Calculated properties

Compound	Space group	Theory	Remark	Result
Ti4O7 (tetratitanium heptoxide)	C2/m, no. 12	r2SCAN+U	-	valence-band separation Ev1 − Ev2 within the VBM spin channel 2.83 eV
C27H41NO8S	P1	r2SCAN + SOC	-	SOC-corrected r2SCAN band gap 3.73 eV
(H3O)ClO4	P21/c	r2SCAN+rVV10	-	⟨q_Bader⟩(H) 0.68 e; ⟨q_Bader⟩(Cl) 3.32 e; ⟨q_Bader⟩(O) -1.07 e
CsSc(SeO3)2	Pnma, no. 62	r²SCAN	-	hydrostatic pressure coefficient of the energy gap -9.2 meV/GPa; computed change in band gap per unit volumetric strain 0.23 eV; computed dE_g^dir/d ln V 0.03 eV; bulk modulus −V(∂P/∂V) 25.2 GPa
Cs2AcScTe4	P2/m, no. 10	r2SCAN+rVV10	-	computed lowest direct bandgap including spin-orbit interaction 1.19 eV
LiSr2BiO	P4/mmm, no. 123	r²SCAN	-	distance between the nearest lithium and oxygen atoms 2.29 Å; distance between the nearest strontium and oxygen atoms 2.56 Å; distance between the nearest strontium and bismuth atoms 3.44 Å
Ti3Zn7	C2/m, no. 12	r²SCAN	-	V/N 14.7 Å3/atom
Bi7Ta3O18	P1	r²SCAN	-	electron DOS effective mass 1.3 m_0; CB effective density of states at room temperature 3.6e+19 per cm³; energy separation to the next conduction band 0.05 eV; hole eff. mass 6.9 m_0; valence band DOS mass 5.6 m_0; hole effective density of states (Nv) at room temperature 3.3e+20 per cm³
MnNb2O6 (manganese niobate)	C2/m, no. 12	r2SCAN+U	-	elastic constant C11 189 GPa; elastic constant C12 85.4 GPa; elastic constant C13 82.2 GPa; elastic constant C22 261 GPa; elastic constant C23 65.5 GPa; elastic constant C33 149 GPa
Nb14MoPt	P4/mmm, no. 123	r²SCAN	-	formation energy from the elements -0.14 eV atom⁻¹
CoGa3	P42/mnm, no. 136	r²SCAN	-	elastic constant C11 225 GPa; elastic constant C12 66.0 GPa; elastic constant C13 74.1 GPa; elastic constant C33 155 GPa; elastic constant C44 77.2 GPa; elastic constant C66 74.5 GPa
La2Ni2Ga3	C2/m, no. 12	r²SCAN	-	5d-projected local density of states at the Fermi level per eV per lanthanum atom 0.98; 4f-projected local density of states at the Fermi level per eV per lanthanum atom 0.10; 3d-projected local density of states at the Fermi level per eV per nickel atom 0.47; 4s-projected local density of states at the Fermi level per eV per gallium atom 0.032; 4p-projected local density of states at the Fermi level per eV per gallium atom 0.35
LaAl3Ge3	R-3, no. 148	r²SCAN	-	V/N 23.5 Å3/atom
phenakite-type beryllium phosphorus nitride	-	r²SCAN	-	VB1–VB2 splitting 0.33 eV
Mg5AuGa2	Pbam, no. 55	r²SCAN	-	⟨q_Bader⟩(Mg) 1.50 e; ⟨q_Bader⟩(Au) -2.92 e; ⟨q_Bader⟩(Ga) -2.28 e
CaGe2	P63mc	r²SCAN	metallic, and in good metals electrons carry most of the heat	K/μ 1.45; compressional wave velocity 5.01 km/s; transverse sound velocity 3.00 km/s; average sound speed v_avg 3.32 km/s; Debye temperature θD 345 K; amorphous limit of the lattice thermal conductivity 0.75 W m-1 K-1
InPaBr6	C2/m, no. 12	r2SCAN+rVV10	-	electric field gradient (EFG) Vzz at indium nuclei -2.57 ×10²¹ V/m²; indium electric field gradient (EFG) asymmetry parameter 0.13; abs(CQ) for In 47.9 MHz; maximum indium nuclear quadrupole resonance (NQR) frequency 7.97 MHz; electric field gradient (EFG) Vzz at protactinium nuclei -5.93 ×10²¹ V/m²; protactinium electric field gradient (EFG) asymmetry parameter 0.27
Ba3Sn9Bi2	Immm, no. 71	r²SCAN	-	⟨q_Bader⟩(Ba) 1.26 e; ⟨q_Bader⟩(Sn) -0.32 e; ⟨q_Bader⟩(Bi) -0.47 e
Rh2SbTe2	P63/mmc	r2SCAN+rVV10	-	unscreened Drude plasma energy 4.30 eV; minimum unscreened plasma energy over polarizations 3.11 eV; first (lowest) plasmon energy 18.44 eV; negative of the ratio of the real to the imaginary part of the permittivity at 633 nm 0.38; total solar absorptance of an opaque surface 41 %; light transmittance τv of a 10 nm layer 29 %
Ac2Au4ZnSi3	P-4m2	r²SCAN	-	optical reflectivity R at 450 nm 50 %; optical reflectivity R at 550 nm 48 %; optical reflectivity R at 633 nm 46 %; optical reflectivity R at 650 nm 46 %
Cd3Zn2TeSe4	Imm2, no. 44	r2SCAN+rVV10	-	G 18.8 GPa; elastic modulus 50.7 GPa; ν 0.35; calculated density 5.64 g cm⁻³; bulk modulus −V(∂P/∂V) 54.5 GPa; Ranganathan–Ostoja-Starzewski anisotropy index 1.1
V2MnCo	P4/mmm, no. 123	r²SCAN	-	G 108 GPa; elastic modulus 272 GPa; ν 0.26; calculated density 7.52 g cm⁻³; bulk modulus −V(∂P/∂V) 187 GPa; Ranganathan–Ostoja-Starzewski anisotropy index 0.06
SrAlSn	P63/mmc, no. 194	r²SCAN	-	formation energy from the elements -0.53 eV atom⁻¹
Li6BiSb	R-3m	r²SCAN	-	Li–Li nearest-neighbor distance 2.84 Å; distance between the nearest lithium and antimony atoms 2.84 Å; distance between the nearest lithium and bismuth atoms 2.88 Å